crystal & symmetry & functional & calculated energy band gap [eV] \\
\hline
Rb₂BiH & Cmcm, No. 63 & r²SCAN & 0.96 \\
LaTaF₈ & P4̄2m, No. 111 & DD-r2SCANH with spin-orbit coupling & 9.57 \\
LiHg(BF₄)F₂ & P1, No. 1 & r²SCAN & 4.55 \\
ZrBr₂Cl₂ & Cmmm, No. 65 & HSE06+D3 & 2.71 \\
LiLa₂SbO₆ & C2/m, No. 12 & DD-r2SCANH with spin-orbit coupling & 6.65 \\
KAlH₄ & Cmcm, No. 63 & HSE06 & 3.49 \\
Be₂Al₂S₅ & C2, No. 5 & HSE06 & 3.87 \\
Li₂MoO₃S & Pmn2₁, No. 31 & HSE06 & 3.80 \\